Computed values

[HSE] IGZO (InGaZnO₄) (R3m, #160), Be_{Ga}, substituted fraction x = 1/4 (remark: doubtful): calculated largest energy gap near the Fermi level = 1.661 eV [measured: undoped InGaZnO4 (R-3m): band gap 3.5 eV (single crystal)]
[WC] InGa5P6 (P-4m2), neutral In-on-Ga antisite (site 3 of 3), 24-atom cell, from the pure elements (remark: doubtful: it includes the strain energy of another functional's geometry): defect formation energy = 0.61 eV
[PET-OMAD-S (machine-learned potential)] Cs2BaCd2S4 (C2/m): polycrystalline shear modulus in the Voigt-Reuss-Hill approximation = 12.14 GPa, Young's modulus (Voigt–Reuss–Hill average) = 30.57 GPa, Poisson's ratio (Hill) = 0.259, longitudinal wave speed cL in a polycrystal = 2.881 km/s, polycrystalline transverse sound velocity = 1.643 km/s, elastic Debye temperature θD = 173.0 K
[GGA-PBEsol] Zn₂HgMg₂S₅ (Cm, #8), Vac_{Mg}× (site 1 of 2), 30 atoms/cell: average outward displacement of the defect's nearest neighbors = -0.124 Å, displacement d_max of the most displaced host atom = 0.169 Å
[GGA-PBEsol] AlCoTi (I4mm, #107): elastic Debye temperature θD = 516.0 K
[rev-vdW-DF2] AgCrY₂C (P4/mmm, #123): near-Fermi-level density of states (DOS, window half-width ≈ 0.4 eV) = 0.599 states/eV per atom, spin polarization near the Fermi level = -16.86 %, largest on-site spin moment = 2.401 μ_B
[r²SCAN+D3(BJ)] GaIn₄As₂Sb₃ (100) (I-4m2, #119), t_film = 8.9 Å: E_vac − E_CBM = 4.04 eV
[r²SCAN+D3(BJ)+SOC] Sn₄Au₃Ba₂Ge (P-4m2, #115), Vac_{Sn}× (site 2 of 3), 30-site supercell, all Δμ = 0 relative to the elemental phases (remark: doubtful: it includes the strain energy of another functional's geometry): defect formation energy = 1.19 eV
[PET-OMat-S (machine-learned potential)] cubic Laves phase Cr₂Ti, Zr_{Cr}, substituted fraction x = 1/16: substitutional energy = 1.72 eV
[HSE] CaBi2O4 (C2/m), (001) surface, 6.1 Å film: calculated Eg (direct) = 3.697 eV
[r²SCAN+SOC] Ti5Te8 (C2/m), neutral C interstitial, 26-atom cell: near-Fermi-level density of states (DOS, window half-width ≈ 0.4 eV) = 0.670 states/eV per atom
[PBEsol+DMFT] Ti4Cu2O (Fd-3m), Ag substituting for Ti (6-fold site), 1 in 16: maximum long-time d-shell magnetic moment in the paramagnetic phase = 0.453 μ_B, largest instantaneous d-shell magnetic moment = 1.690 μ_B
[HSE] Cu₂SiO₃ (Cmc2₁, #36): calculated Eg (direct) = 3.056 eV
[HSE] CuAu₅Mg₄ (P4/mmm, #123): near-Fermi-level density of states (DOS, window half-width ≈ 0.4 eV) = 0.238 states/eV per atom
[r²SCAN+D3(BJ)-ATM] Sc4ZrZn (P4/mmm): V/N = 22.3 A^3/atom
[EAM (force field)] ordered Mo₀.₂₅W₀.₇₅Au₂ (Imm2, #44): polycrystalline transverse sound velocity = 1.337 km/s, elastic Debye temperature θD = 173.6 K
[r²SCAN] SnAuPt₆ (P4/mmm, #123), Vac_{Pt}× (next to 2 Au, 8 Pt and 2 Sn), 32 atoms/cell: average outward displacement of the defect's nearest neighbors = -0.059 Å, displacement d_max of the most displaced host atom = 0.127 Å
[PBEsol+U] Rb2MgMnF6 (Fm-3m), neutral Mg vacancy, 40-atom cell: total spin magnetic moment of the cell = 18 μ_B, largest on-site spin moment = 4.697 μ_B
[r²SCAN] In₂AuBaGe (I4mm, #107), Vac_{Au}×, 25 atoms/cell: near-Fermi-level density of states (DOS, window half-width ≈ 0.4 eV) = 0.360 states/eV per atom
[HSE12] CuAu₂Sc₃ (101) (P4/mmm, #123), t_film = 12.6 Å (remark: doubtful: it includes the strain energy of another functional's geometry): surface formation energy = 1.56 J/m2
[PET-MAD-S 1.6 (machine-learned potential)] Cu₂Pt₃ (R-3m, #166), Pt_{Cu}×, Cu-rich case, periodic cell with 35 atoms: defect formation energy = 0.51 eV
[GGA-PBEsol] Ag₅MgCa₄ (P4/mmm, #123), Sn_{Mg}, substituted fraction x = 1/4 (remark: doubtful): substitutional energy = 0.02 eV
[BEEF-vdW] CdCaBaPAs (110) (Cmc2₁, #36), t_film = 12.7 Å: E_vac − E_CBM = 2.51 eV
[r²SCAN+SOC] Cu₂AgPd₃ (P4/mmm, #123), Vac_{Ag}×, 24-site supercell, all Δμ = 0 relative to the elemental phases: defect formation energy = 1.68 eV
[GGA-PBEsol] TlLa₅SeS₃ (Cm, #8): near-Fermi-level density of states (DOS, window half-width ≈ 0.4 eV) = 0.500 states/eV per atom, excess enthalpy over a mechanical mixture of I4/m La₅TlSe₄ and I4/m La₅TlS₄ = 4.616 meV/atom
[GGA-PBEsol] Ni₂CoMo₂Si₄ (P-3m1, #164): V/N = 13.7 A^3/atom
[vdW-DF3-opt1] ordered SnS₀.₅Te₀.₅ (010) (Pmc2₁, #26), t_film = 13.8 Å: E_vac − E_CBM = 4.41 eV
[r²SCAN+SOC] Ir₂Mg₄GeSi (P-6m2, #187), Ga_{Ge}, substituted fraction x = 1/4: near-Fermi-level density of states (DOS, window half-width ≈ 0.4 eV) = 0.303 states/eV per atom
[r²SCAN] CoNbHfSi₂ (C2/m, #12), Zn_{Si} (next to 3 Co, 4 Hf, 1 Nb and 1 Si), substituted fraction x = 1/12: near-Fermi-level density of states (DOS, window half-width ≈ 0.4 eV) = 0.568 states/eV per atom
[GGA-PBEsol] ZrHfAs₂S₂ (100) (Imm2, #44), t_film = 7.1 Å: surface formation energy = 1.42 J/m2
[MS0] InAgRbCl₆ (100) (C2, #5), t_film = 13.8 Å: E_vac − E_CBM = 6.25 eV
[HISS] Au₅PdCa₆ (Cmmm, #65): near-Fermi-level density of states (DOS, window half-width ≈ 0.4 eV) = 0.473 states/eV per atom